crystal  space group  system  theory  remark  result
WTeS  Pnnm  -  DD-RSH-CAM with spin-orbit coupling  -  calculated Eg^dir − Eg (DD-RSH-CAM) 0.17 eV
GdBO3  Pnma  (011) surface, against: SiC  DFT-r2SCAN  about 1.0 eV more on a face of like energy; the crystal distorts in a learned potential  semilocal IP 5.97 eV; semi-local DFT electron affinity (EA) 1.62 eV
ZrNi2Cd3  Fd-3m  -  DFT-r2SCAN  -  mean atomic volume 17.4 Å³ per atom
Na3LaAs2  P-3m1  (01-11) surface  DFT-r2SCAN  perhaps lowered by a distortion  surface energy per unit area 0.46 J m⁻²
SrPd2Bi2  P4/nmm  (113) surface  DFT-r2SCAN  -  surface energy per unit area 0.65 J m⁻²
BaCa4Te5  P63/mmc  -  DFT-HSE06  -  calculated bandgap 2.11 eV
AcGe3  I4/mmm  -  DFT-r2SCAN  -  mean atomic volume 23.4 Å³ per atom
LuGe  P-62m  -  DFT-r2SCAN  -  theoretical density 8.81 g/cm³; ΔE vs. competing phases 28 meV atom⁻¹; cohesive energy (E_coh) 4.95 eV per atom; electronic density of states at the Fermi level N(EF) 0.24 per eV per atom